Simulation summary

dangling bond on a germanium atom with two Ge and one O nearest neighbors, in the vicinity of the Al2O3/Ge(001) interface, 0.3 Å into the Ge from interface 2, the lower (001) face of Ge against Al2O3, total charge 0, reaction: Ge• + H2 → Ge-H + H / HISS (remark: one path at one site in one model; the released atom ends up bonded, not free; an end point may not be fully relaxed; more than one step, with one saddle converged; not checked against measurements) / saddle-point energy relative to the neutral dangling bond and H2 at infinite separation: 1.29 eV
N dangling bond (backed by three Ga) near the interface of SiO2 on the polar faces of Al0.25Ga0.75N, 0.9 Å into the Al0.25Ga0.75N from interface 2, the N face, (000-1), of Al0.25Ga0.75N against SiO2, total charge 0, reaction: N• + H2 → N-H + H / HSE (remark: one path at one site in one model; a route with other bond changes is lower; a higher saddle may be missing; not checked against measurements) / saddle-point energy relative to the neutral dangling bond and H2 at infinite separation: 1.11 eV
N dangling bond (backed by three Ga) near the interface of SiO2 on the polar faces of GaN, 0.8 Å into the GaN from interface 2, the N face, (000-1), of GaN against SiO2, total charge 0, reaction: N• + H2 → N-H + H / LC-ωPBE (remark: one path at one site in one model; a higher saddle may be missing; not checked against measurements) / saddle-point energy relative to the neutral dangling bond and H2 at infinite separation: 0.69 eV
threefold-coordinated C atom with one dangling bond and three Si neighbours, near the interface between Al2O3 and 4H-SiC(0001), 1.0 Å into the 4H-SiC from interface 2, the C face, (000-1), of 4H-SiC against Al2O3, total charge 0, reaction: among the atoms of C• + H2, a step that breaks C-H and Al-H and forms C-H, Al-H and Al-H / HSE (remark: one path at one site in one model; a more direct path may be much lower; the dangling bond's spin starts on another atom; an end point may not be fully relaxed; more than one step, with one saddle converged; this method missed its lab check) / saddle-point energy relative to the neutral dangling bond and H2 at infinite separation: 1.58 eV
Si DB backed by three C atoms near the interface of SiO2 with the polar faces of 4H-SiC, interface model 3, 0.6 Å into the 4H-SiC from interface 1, the Si face, (0001), of 4H-SiC against SiO2, total charge 0, reaction: Si• + H2 → Si-H + H / HSE (remark: one path at one site in one model; the released atom ends up bonded, not free; this method missed its lab check) / saddle-point energy relative to the neutral dangling bond and H2 at infinite separation: 0.69 eV / formation energy of the final state from the neutral dangling bond and gas-phase H2: -1.52 eV / reaction energy from isolated reactants to isolated products: 0.66 eV
a Si dangling bond (backed by three N) near the interface of Si3N4 on GaN(1-100), 5.0 Å into the amorphous Si3N4 from interface 2, total charge 0, reaction: Si• + H2 → Si-H + H / RPBE (remark: one path at one site in one model; the released atom ends up bonded, not free; an end point may not be fully relaxed; the bonds that change differ from those named; more than one step, with one saddle converged; not checked against measurements) / saddle-point energy relative to the neutral dangling bond and H2 at infinite separation: 1.53 eV
an N dangling bond (backed by two Ga and one Al) near the interface of Si3N4 on the polar faces of Al0.25Ga0.75N, 0.8 Å into the Al0.25Ga0.75N from interface 2, the N face, (000-1), of Al0.25Ga0.75N against Si3N4, total charge 0, reaction: N• + H2 → N-H + H / HSE (remark: one path at one site in one model; the released atom ends up bonded, not free; more than one step, with one saddle converged; not checked against measurements) / saddle-point energy relative to the neutral dangling bond and H2 at infinite separation: 0.54 eV
threefold-coordinated N with a dangling bond (bonded to three Al) near the Al2O3/Al0.25Ga0.75N(0001) interface, 1.1 Å into the Al0.25Ga0.75N from interface 2, the N face, (000-1), of Al0.25Ga0.75N against Al2O3, total charge 0, reaction: N• + H2 → N-H + H / r2SCAN+rVV10 (remark: one path at one site in one model; the H2 is bound to the site; the released atom ends up bonded, not free; a doubtful saddle; no saddle lies above both ends; not checked against measurements) / saddle-point energy relative to the neutral dangling bond and H2 at infinite separation: 0.39 eV